Simulation summary

HSE gives rhombohedral calcium stannate (CaSnO3) (R3c) (remark: without LO-TO splitting) a maximum zone-center phonon frequency (no LO-TO splitting) of 747 cm⁻¹. HISS gives rhombohedral PbVO2 (R-3m) a lowest optical-branch frequency at the BZ center (negative for an imaginary mode) of 30.81 cm⁻¹.